First-principles data

1. Ta2W2S7Te (P1), Nb substituting for Ta (4-fold site), 1 in 4: rVV10 (remark: doubtful: it relaxed to a cell whose proportions differ from the given one's by over 8%) density of states within about 0.4 eV of the Fermi level 0.493 states/eV per atom
2. cubic scandium aluminum oxide Sc$_3$AlO (Pm-3m, No. 221), Al-site Ge (Ge$_{\mathrm{Al}}$), substituted fraction x = 1/8: DFT-PBEsol density of states within about 0.4 eV of the Fermi level 0.659 states/eV per atom